Zn6NbZr (Amm2) was studied in hybrid DFT (HSE06), where its average DOS within approximately ±0.4 eV of the Fermi level equals 0.405 states/eV per atom.
CuAs2O6 (P-1) was studied in HSE06+D3, where its V/N equals 14.1 Å3/atom.